compound & space group & system & functional & strain-induced change in total energy [meV/atom] & average in-plane stress (σxx + σyy)/2 (tensile > 0) [GPa] \\
\hline
Si7C & P-43m, no. 215 & +1.6% biaxial strain in the (111) plane & PET-OMat-S (machine-learned potential) & 6.385 & 3.579 \\